| Compound | Space group | Case | Method | Direction-averaged hole mass from HSE06 [m_e] |
|---|---|---|---|---|
| TiSnO₃ | #163 | carriers: holes | HSE06 with spin-orbit coupling where it matters, averaged at 300 K | 0.48 |